| crystal | system | theory | remark | result |
|---|---|---|---|---|
| an O vacancy near the interface of amorphous Al2O3 on amorphous SiO2 | 2.6 Å into the amorphous Al2O3 from interface 1, total charge +1, reaction: H in the O vacancy → the vacancy + H on a nearby anion | r2SCAN | one path at one site in one model; the products have a lower arrangement; not checked against measurements | backward barrier 0.48 eV; EFS − EIS 3.08 eV |
| fluorine-covered germanium (111) surface | reaction H2(g) + F* → H* + HF(g) (exchange with a surface group; the two bonds swap partners) at a surface Ge atom, surface supercell of 1.25 nm² | r2SCAN+rVV10 | not checked against measurements; a state may be no true minimum | activation energy of the reverse reaction starting from the adsorbed products 1.71 eV |
| regular O site near the interface between amorphous InGaZnO₄ and amorphous HfO₂ on top of it | 3.3 Å into the amorphous HfO2 from interface 2, total charge +1, reaction: O-H → H on another O, sought towards the channel's middle | HISS | one path at one site in one model; the products have a lower arrangement; not checked against measurements | backward barrier 0.25 eV |
| Si0.5Ge0.5(100)-(2×1), with one H on each dimer atom | etch step (*Si)Ge(OH)3 + H2O(g) → *SiH + Ge(OH)4(g) (H2O breaking the last Ge-Si back bond; once the site has reacted with 2 H2O), at the Ge that starts bonded to O at 1.78, O at 1.79, O at 1.80 and Si at 2.39 Å, whose 2.39 Å bond breaks, 1.22 nm² cell | HSE06-D3(BJ)//r2SCAN+rVV10 | r2SCAN+rVV10 missed its lab check on barriers; a higher saddle may lie on the way; may include the relief of strain in an etched pit; one random arrangement of the alloy; the saddle covers only part of the step | reverse barrier height measured from the adsorbed product state 1.71 eV |
| threefold-coordinated N with a dangling bond (bonded to two Ga and one Al) near Si₃N₄/Al₀.₂₅Ga₀.₇₅N interfaces on polar Al₀.₂₅Ga₀.₇₅N faces | 1.0 Å into the Al0.25Ga0.75N from interface 2, the N face, (000-1), of Al0.25Ga0.75N against Si3N4, total charge 0, reaction: N• + H2 → N-H + H | LC-ωPBE | one path at one site in one model; the dangling bond's spin starts on another atom; the bonds that change differ from those named; the released atom ends up bonded, not free; an end point may not be fully relaxed; more than one step, with one saddle converged; the path dips below its end; not checked against measurements | backward barrier 0.66 eV |
| 2×1-reconstructed clean Si(001) surface at +1.5% biaxial in-plane strain | reaction Sb (second layer) + Si (top layer) → Sb (top layer) + Si (second layer) (direct exchange between the top two layers; the two bonded atoms swap places directly, with no adatom or vacancy to help), surface supercell of 2.44 nm² | r2SCAN+rVV10 | not checked against measurements; a bare dimer is flat rather than buckled in some state; a structure isn't fully relaxed; its electronic state is in doubt; on this stretched face a flat dimer may be lower | reverse barrier relative to an intermediate state 2.14 eV |
| missing O atom near the interface of amorphous HfO₂ with amorphous InGa₃Zn₂O₈ | 0.7 Å into the amorphous InGa3Zn2O8 from interface 2, total charge +1, reaction: H in the O vacancy → the vacancy + H on a nearby anion | r2SCAN | one path at one site in one model; may include a change elsewhere in the stack; the products have a lower arrangement; not checked against measurements | backward barrier 0.19 eV; EFS − EIS 0.89 eV |
| clean InP(110) | etch step *InF + F2(g) → *InF-F + F (on 1 P) (F2 splitting its F-F bond; once the site has reacted with 1 F2), cell area 1.47 nm² | r2SCAN+rVV10 | not checked against measurements; a barrierless path may exist; a higher saddle may lie on the way; a lower path may exist; the saddle covers only a later part of the step; the saddle covers only part of the step | barrier height for the reverse reaction 0.11 eV |
| OH-terminated α-cristobalite SiO₂(101), 4.9 single SiOH/nm² | reaction O-Sn(NMe2)3* → O-SnH(NMe2)2* + MeN=CH2 (β-hydride elimination; following O-H* + Sn(NMe2)4 → O-Sn(NMe2)3* + HNMe2; the grafted Sn is bonded to one O of the surface), surface supercell of 1.63 nm² | ωB97M-V//r2SCAN+rVV10 with a CCSD(T) cluster correction | not checked against measurements; other bonds change too | activation energy of the reverse reaction starting from the adsorbed products 2.00 eV |
| silicon dangling bond with two Si neighbors and one O neighbor, near the interface between Si(001) and HfSiO₄ | 0.6 Å into the Si from interface 2, the lower (001) face of Si against HfSiO4, total charge +1, reaction: Si-H + H on an anion → bare Si + H2 | HISS | one path at one site in one model; the same calculation in HSE06 missed its lab check | backward barrier 0.10 eV |
| otherwise H-saturated Si(001)(2×1) containing SB steps without rebonding | reaction SiH3* + H* → SiH2* + H2(g) (elimination from an adsorbed fragment; the group's H leaves with the other site's H) at two neighbouring atoms of a step's edge (Si-SiH3 and Si-H), surface supercell of 4.73 nm² | r2SCAN+rVV10 | not checked against measurements; other bonds change too; the path's product lies well above the lowest | activation energy of the reverse reaction starting from the adsorbed products 0.39 eV |
| Ru(0001) at a terrace loading of 4.0 F/nm² | etch step *RuO3 + *F → RuO3F(g) (the Ru is an adatom, and takes F from the terrace), cell area 1.01 nm² | rev-vdW-DF2//r2SCAN+rVV10 | not checked against measurements; a higher saddle may lie on the way; a lower path may exist; its electronic state is in doubt; other bonds change too; the path was followed in a higher electronic state | Ea,rev (from the adsorbed products) 0.21 eV |